We ran r2SCAN meta-GGA on interstitial O at the Σ3 (112)[1-10] symmetric tilt grain boundary in diamond-cubic Si (in charge state 0, with 1.45 nm² of boundary area per solute atom) (remark: not checked against measurements) and found that its lowest segregation energy, referenced to an interstitial site in bulk Si (negative values favour segregation) is -0.77 eV.